Simulation summary

ilmenite-type MnO₃V [P1̄, triclinic]
functional: DFT (r2SCAN)
density: 4.91 g/cm³